formula, symmetry, case, functional, result
Ag1 Ba2 Zn7, "P-4m2, #115", "substitutional aluminum impurity at the zinc site (site 3 of 5), 1/28 substitution", r2SCAN meta-GGA, DOS within ~0.4 eV of EF 0.560 states/eV per atom
Si3 Ti5, "P6₃/mcm, #193", "substitutional hafnium impurity at the titanium site (8-fold site), 1/30 substitution", WC, DOS within ~0.4 eV of EF 0.717 states/eV per atom
Cd6 S1 Se5, "Cmmm, #65", "neutral hydrogen interstitial, calculated in a cell of 24 atoms", MGGAC, DOS within ~0.4 eV of EF 0.070 states/eV per atom
Ag1 Ba2 Co1 N1, "P4/mmm, #123", -, WC, DOS within ~0.4 eV of EF 0.544 states/eV per atom
Mo1 N6 Ti5, "I4/mmm, #139", -, DFT-LDA, DOS within ~0.4 eV of EF 0.788 states/eV per atom
Mo1 Ni2 Si3, "R3m, #160", -, r2SCAN meta-GGA, DOS within ~0.4 eV of EF 0.447 states/eV per atom
Ag1 As4 Au1 In2, "P-1, #2", -, MS-B86bl, DOS within ~0.4 eV of EF 0.264 states/eV per atom; ΔH_mix relative to InAuAs₂ (C2/m) and InAgAs₂ (C2/m) -1.570 meV per atom
Ge8 Mo1 Nb2 Ta1, "Pm, #6", "substitutional gallium impurity at the germanium site (site 1 of 8), 1/16 substitution", r²SCAN+SOC, DOS within ~0.4 eV of EF 0.487 states/eV per atom
Mg4PdBi, C2/c, -, r²SCAN+SOC, DOS within ~0.4 eV of EF 0.315 states/eV per atom
Ge2 Mo3 Si1 Ti3, "P31m, #157", "neutral molybdenum vacancy, calculated in a cell of 27 atoms", DFT-LDA, DOS within ~0.4 eV of EF 0.756 states/eV per atom
Y2Pd6P3, P31m, "S substituting for P, 1 in 9", r²SCAN-L, DOS within ~0.4 eV of EF 0.454 states/eV per atom
Cu1 Pt2 Ti1, "P4/mmm, #123", "substitutional lithium impurity at the copper site, 1/8 substitution", optPBE-vdW, DOS within ~0.4 eV of EF 0.499 states/eV per atom